CuIn2PSe2(100) [I-4m2], d_slab = 4.1 Å; r²SCAN; surface formation energy: 0.4 J/m2
LaPt2Ni [C2/m], zirconium dopant on a lanthanum site (Zr_La) (20-fold site), site fraction 1/9; r²SCAN; N(E) within ~0.4 eV of EF: 0.671 states/eV per atom; spin polarisation in the vicinity of the Fermi level: -16.62 %; cell spin magnetic moment: 3.354 Bohr magnetons; largest local magnetic moment (spin contribution): 0.480 Bohr magnetons
Sn2TiO4 [P4_2/mbc], manganese dopant on a tin site (Mn_Sn), site fraction 1/8; LDA+U; cell spin magnetic moment: 5 Bohr magnetons; largest local magnetic moment (spin contribution): 4.686 Bohr magnetons
chalcopyrite-type zinc tin antimonide, cadmium dopant on a zinc site (Cd_Zn), site fraction 1/8; MACE-MPA-0 (machine-learned potential); substitution energy: 0.2 eV